Calculated properties

formula; system; method; remark; IR intensity per cell with the field normal to the surface [km/mol]
α-cristobalite SiO2(101) surface with 4.9 single silanol groups per nm²; band of the S-H stretch of weakly hydrogen-bonded SH bonded to Mo (one mode per cell) at the reacting site after the step O-MoOCl3* + H2S → O-MoOCl2(SH)* + HCl (earlier: MoOCl4 binds at O-H and loses Cl as HCl), cell area 1.6 nm²; rev-vdW-DF2; "not checked against measurements; the product may have lower forms"; 5.8